We ran r²SCAN+rVV10 on Fe_3 on one layer of hexagonal BN (h-BN) (lowest-energy 3D or upright configuration) and found that its shortest Fe-Fe distance in the cluster is 2.21 Å, its distance to the nearest surface N atom is 2.29 Å, its Bader charge transfer from the cluster to the support (positive when the cluster loses electrons) is 0.12 e, its cluster net spin magnetic moment from Hirshfeld analysis is 9.9 Bohr magnetons and its binding energy of the cluster to the surface, relative to the free cluster in the same frozen geometry (positive if bound) is 0.77 eV. We ran r²SCAN+rVV10 on a supported cluster of 5 iron atoms on bare β-Si3N4(0001) (most stable flat-lying geometry) (remark: the surface is metastable, as it has a lower form) and found that its shortest Fe-Fe distance in the cluster is 2.36 Å, its distance to the nearest surface N atom is 1.90 Å, its Bader charge transfer from the cluster to the support (positive when the cluster loses electrons) is 2.55 e, its cluster net spin magnetic moment from Hirshfeld analysis is 15.7 Bohr magnetons and its binding energy of the cluster to the surface, relative to the free cluster in the same frozen geometry (positive if bound) is 14.70 eV.